1. Cr5O12 (Pbcn): r²SCAN+U ρ_calc 3.71 g/cc
2. GePN3 (Cc, #9): DFT-r2SCAN ρ_calc 4.03 g/cc, E_hull (compound itself excluded from the hull) 28 meV per atom, cohesion energy 4.60 eV per atom
3. HgGe4Te5 (P3m1, #156): r²SCAN+rVV10 ρ_calc 6.65 g/cc, E_hull (compound itself excluded from the hull) 47 meV per atom, cohesion energy 2.97 eV per atom
4. Y2InB2 (P-6m2, #187): DFT-r2SCAN ρ_calc 5.78 g/cc, E_hull (compound itself excluded from the hull) 127 meV per atom, cohesion energy 5.12 eV per atom, density of states at the Fermi energy 0.65 per eV per atom